First-principles data

[DFT (LDA)] TiGeO4 [F-43m, no. 216], on the lattice of SnGeO4: calculated smallest direct gap = 4.030 eV
[HSE06@PBE] Ga2Al2PAs3 [Cm, no. 8], +2% uniaxial strain along [100], other dimensions held: calculated smallest direct gap = 1.733 eV
[DFT (LDA)] Zn5S2Se2Te [R3m, no. 160], +0.8% biaxial strain in the (0001) plane: calculated smallest direct gap = 0.266 eV
[PBE+D3] Al3As2Sb [I-4m2]: calculated smallest direct gap = 1.141 eV
[revPBE] 2H-zinc(II) sulfide, -3.6% biaxial strain in the (11-20) plane, other dimensions held: calculated smallest direct gap = 2.397 eV; vs lab value: unstrained ZnS (2H, P63mc): band gap = 3.91 eV (2 K, gap at Gamma)
[PBE0@PBE] potassium bismuthate [R-3c, no. 167] (remark: doubtful: the step to a band edge, which was taken from another method's bands, may not hold here): calculated smallest direct gap = 1.124 eV
[DFT (LDA)] lanthanum copper oxysulfide [P4/nmm, no. 129], +2% biaxial strain in the (001) plane: calculated smallest direct gap = 1.483 eV; vs lab value: unstrained LaCuOS (tetragonal, P4/nmm): band gap = 3.14 eV (direct)
[HSE06@PBE] ordered Ge0.25Si0.75O2 [R3m, no. 160]: calculated smallest direct gap = 6.656 eV
[DFT-PBEsol] GaAlPSb [R3m, no. 160], +2% biaxial strain in the (0001) plane, other dimensions held (remark: doubtful: the gap is so narrow that the bands may be crossed or inverted): calculated smallest direct gap = 0.135 eV
[DFT-HSE06] ScInAl2N4 [P3m1, no. 156], -0.75% biaxial strain in the (11-20) plane: calculated smallest direct gap = 2.743 eV
[DFT-HSE06] In2GaAlO6 [R3], on the lattice of Sc2GaAlO6: calculated smallest direct gap = 4.404 eV
[DFT-PBE] magnesium metatitanate [R3m, no. 160]: calculated smallest direct gap = 3.140 eV; vs lab value: MgTiO3 (R-3): band gap = 3.7 eV (298 K)
[DFT-HSE06] CaSc2ZrO6 [P2_1/c, no. 14]: calculated smallest direct gap = 4.910 eV
[PBE+D3(BJ)] InAlSe3 [Cm, no. 8]: calculated smallest direct gap = 1.277 eV
[PBE+D3(BJ)] InB5N3P3 [Amm2, no. 38]: calculated smallest direct gap = 0.428 eV
[HSE06@PBE] ordered K0.5Na0.5H [P4/mmm, no. 123], +4.5% shear strain between [110] and [001]: calculated smallest direct gap = 3.718 eV
[DFT-HSE06] CaTi2SnO6 [P4/mmm, no. 123]: calculated smallest direct gap = 2.732 eV
[GW (G0W0@PBEsol)] SnSi2O6 [C2, no. 5]: calculated smallest direct gap = 6.237 eV
[GW (G0W0@PBE)] InAl2Sb3 [P3m1, no. 156], +1% uniaxial strain along [0001]: calculated smallest direct gap = 1.181 eV
[HSE06@PBE] Zr3Ge3N8 [P-6]: calculated smallest direct gap = 2.777 eV
[GW (G0W0@PBE)] gallium(II) sulfide [P-6m2, no. 187], +1.5% biaxial strain in the (0001) plane: calculated smallest direct gap = 2.303 eV; vs lab value: unstrained GaS (P63/mmc): smallest direct gap = 2.8 eV (298 K, approximate one-photon absorption edge)
[DFT-HSE06] hydrophilite (calcium chloride), -1% biaxial strain in the (100) plane: calculated smallest direct gap = 6.997 eV; vs lab value: unstrained CaCl2 (Pnnm): band gap = 10.5 eV (single crystal, XPS and quantum yield)
[DFT-r2SCAN] CdHgZnSe3 [P3m1]: calculated smallest direct gap = 0.366 eV
[GW (G0W0@PBE)] ordered Si0.5Ge0.5 [P-6m2, no. 187]: calculated smallest direct gap = 1.109 eV
[DFT-r2SCAN] Ga3AlB2N6 [Cm, no. 8], at 5 GPa: calculated smallest direct gap = 3.319 eV
[RPBE] double perovskite K2AgSbCl6: calculated smallest direct gap = 2.452 eV
[HSEsol] lead titanium oxide [R3m, no. 160], on the lattice of BaTiO3: calculated smallest direct gap = 3.581 eV
[LAK] MgY2O4 [I4/mmm, no. 139], at 8 GPa: calculated smallest direct gap = 3.734 eV
[HSE06@PBE] Rb2Sr2Cl3I3 [Pmmm, no. 47]: calculated smallest direct gap = 4.667 eV
[optB88-vdW] AlBN2 [P-6m2]: calculated smallest direct gap = 2.369 eV
[GLLB-SC] HfSi2N4 [Pm]: calculated smallest direct gap = 4.471 eV
[DFT-PBE] lonsdaleite (C) [P63/mmc]: calculated smallest direct gap = 4.983 eV; vs lab value: C (diamond, Fd-3m): smallest direct gap = 7.3 eV (298 K)